Calculated properties

I$_6$OSi$_2$ (No. 148) | HSE | calculated smallest valence-to-conduction band separation at the same k-point: 3.90 eV